Computed values

At the rev-vdW-DF2 level, GaAuNiLa (R3m, rhombohedral) (remark: doubtful: it includes the strain energy of another functional's geometry) shows an E_form of -0.57 eV/atom.

At the revTPSS level, In₂Ni₆C (Fm-3m, cubic) shows an E_form of -0.15 eV/atom.

At the DFT (PBEsol) level, Mg3PtAl3Si2 (P-62m) shows an E_form of -0.42 eV/atom.

At the DFT (PBEsol) level, AlGa₂ZnCa (I-4m2, tetragonal) shows an E_form of -0.39 eV/atom.

At the BEEF-vdW level, ordered Ta₀.₅Nb₀.₅C (I4₁/amd, tetragonal) shows an E_form of -0.62 eV/atom.

At the DFT (PBEsol) level, Pd₃Nb₂Ta (P4/mmm, tetragonal) shows an E_form of -0.33 eV/atom.

According to DFT (PBEsol), BeMgGe₂AsP₃ (P1, triclinic) has an E_form of -0.22 eV/atom.

According to rev-vdW-DF2, ordered In₀.₅Ga₀.₅N (Cm, monoclinic) (remark: doubtful: it includes the strain energy of another functional's geometry) has an E_form of -0.25 eV/atom.

At the PBEsol+D3 level, Cu₂BaS₂ (P-3m1, trigonal) shows an E_form of -0.95 eV/atom.

According to MACE-MPA-0 (machine-learned potential), Ba2ZrTiO6 (Fm-3m) has an E_form of -3.30 eV/atom.

According to PET-MAD-S 1.6 (machine-learned potential), K2Cd2SnTe4 (C2/m) has an E_form of -0.77 eV/atom.

At the optB86b-vdW level, TaGaO₄ (F-43m, cubic) shows an E_form of -2.42 eV/atom.

At the r2SCAN meta-GGA level, SnZn₂O₄ (I-42m, tetragonal) shows an E_form of -1.54 eV/atom.

At the DFT-LDA level, Ti4SnGeAs2Te4 (I-42m) shows an E_form of -0.61 eV/atom.

At the DFT-LDA level, Al₂Co₃Si (P4/mmm, tetragonal) (remark: doubtful: it includes the strain energy of another functional's geometry) shows an E_form of -0.68 eV/atom.

According to r2SCAN+rVV10, InAg₅ (P-62m, hexagonal) has an E_form of -0.05 eV/atom.